Computed values

formula  space group  case  method  remark  result  experimental value
pyrochlore Ca2Nb2O7  -  Si atom occupying an O lattice site (next to 4 Ca), 1 of 28 replaced  PBEsol  -  substitutional energy 9.82 eV  -
Cr23C6  No. 225  Fe atom occupying a Cr lattice site (12-fold site), 1 of 23 replaced  MS0  -  density of electronic states g(E) within roughly 0.4 eV on either side of the Fermi level 0.703 states/eV per atom  -
Mo3VS5Se3  No. 156  neutral S-on-Mo antisite defect (site 1 of 3), supercell size: 36 atoms, reference: pure elements  SevenNet-l3i5 (machine-learned potential)  doubtful: it includes the strain energy of another functional's geometry  formation enthalpy 5.46 eV  -
MgNi2P2 (100)  No. 139  5.7 Å thick  HSE06  -  density of electronic states g(E) within roughly 0.2 eV on either side of the Fermi level 0.282 states/eV per atom  -
Mg2Rh2Al  No. 127  neutral Rh-on-Al antisite defect, 40-atom simulation cell  HISS  -  density of electronic states g(E) within roughly 0.4 eV on either side of the Fermi level 0.164 states/eV per atom  -
Ni3InC  No. 166  N atom occupying a C lattice site, 1 of 7 replaced  PBEsol  -  density of electronic states g(E) within roughly 0.4 eV on either side of the Fermi level 0.503 states/eV per atom  -
BeZn3Se4 (11-20)  No. 160  3.9 Å thick  HSE06  -  EA 2.86 eV  -
gamma-Mg2SiO4  -  -  SevenNet-0+D3(BJ) (machine-learned potential)  -  heat of formation -2.90 eV atom⁻¹  formation enthalpy -2127 kJ/mol (ringwoodite, 298 K)
In2SbBi  I-42d  (110) surface, 7.0 Å film  HSE06  -  calculated energy gap 0.57 eV  -
Ti4Ir2Co  R-3m  (0001) surface, 13.8 Å film  r2SCAN+rVV10  -  specific surface energy 1.74 J/m²  -
MgSO4  Pmn21  Li substituting for Mg, 1 in 4  r2SCAN  -  total spin magnetic moment of the cell 1 Bohr magnetons; maximum local spin moment 0.128 Bohr magnetons  -
ordered WSe1.5Te0.5  -  S atom occupying a Se lattice site (site 1 of 3) in a sheet, 5.56% S-doped  HSE06  -  distance between the outermost atomic planes 3.749 Å; average distance from the impurity site to the 3 nearest atoms 2.384 Å; change in the in-plane area per atom -0.356 %  -
Au5CuBi  No. 123  Ag atom occupying a Bi lattice site, 1 of 4 replaced  MS-PBEl  -  density of electronic states g(E) within roughly 0.4 eV on either side of the Fermi level 0.337 states/eV per atom  -
ordered Ge0.4Si0.6 (110)  No. 15  9.4 Å layer with hydrogen surface passivation  LDA  doubtful: it includes the strain energy of another functional's geometry  excess energy per unit surface area vs. the bulk and free H2 molecules 0.246 J/m²  -
Cs3KV4N8  P-4m2  -  HSE06  -  V/N 17.6 Å3/atom  -
CdHgZn2Te4  Pmm2  neutral Zn vacancy, 32-atom cell, from the pure elements  HSE06  doubtful: it includes the strain energy of another functional's geometry  formation enthalpy 3.11 eV  -
ordered MgZr0.5Ti0.5 (110)  No. 99  4.2 Å thick  HSE06  -  calculated energy gap 0.00 eV  -
HfTiMo2N4 (010)  No. 12  4.3 Å thick  HSE06  doubtful: it includes the strain energy of another functional's geometry  specific surface energy 2.52 J/m²  -
V7Al  No. 65  neutral vanadium vacancy (next to 2 Al and 6 V), 32-atom simulation cell  GAM  -  density of electronic states g(E) within roughly 0.4 eV on either side of the Fermi level 1.341 states/eV per atom  -
Ca3Zn2Ga9  No. 12  Ba atom occupying a Ca lattice site (12-fold site), 1 of 6 replaced  HSE06  -  density of electronic states g(E) within roughly 0.4 eV on either side of the Fermi level 0.301 states/eV per atom  -
CsIn3  No. 22  neutral In vacancy (6-fold site), 24-atom simulation cell  LDA  doubtful: a label or description may not fit the structure that was computed  calculated electronic gap between occupied and empty levels 0.000 eV  -
Zr2C (11-20)  No. 166  8.3 Å thick  LDA  -  calculated energy gap 0.00 eV  -
Zn4Al  No. 166  -  PBEsol  without LO-TO splitting  highest phonon wavenumber at q = 0 (without LO–TO splitting) 266 cm-1  -
ScRu3Sn2  P-3m1  (10-10) surface, 7.8 Å film  r2SCAN  -  E_vac − E_F 3.99 eV  -
Pd7ZnSb2As2 (001)  No. 139  14.9 Å thick  HSE06  doubtful: it includes the strain energy of another functional's geometry  specific surface energy 1.17 J/m²  -
ordered Ga0.5Al0.5N  No. 33  -  HSE06  -  calculated lowest direct band-gap energy E_dir 4.437 eV  -
In2HfO5 (001)  No. 63  16.1 Å thick  r2SCAN  -  ionization potential (IP) 6.30 eV  -
Ag4Cu (10-11)  No. 166  9.8 Å thick  HSE12s  doubtful: it includes the strain energy of another functional's geometry  specific surface energy 0.90 J/m²  -
Ta2MoN3  No. 187  neutral Mo-on-Ta antisite defect, supercell size: 24 atoms, reference: pure elements  revTPSS  doubtful: it includes the strain energy of another functional's geometry  formation enthalpy 1.47 eV  -
InGa5Sb6  No. 146  -  PBEsol  -  calculated electronic gap between occupied and empty levels 0.000 eV  -
CaCu2Al2 (100)  No. 139  4.1 Å thick  r2SCAN  -  average nearest-neighbor distance 2.515 Å; film thickness measured between the outermost atomic centers 3.027 Å; minimum interatomic distance 2.417 Å  -
Ti2NbSn  Fm-3m  neutral Nb vacancy, 32-atom cell, from the pure elements  PET-MAD-S 1.6 (machine-learned potential)  -  formation enthalpy 0.98 eV  -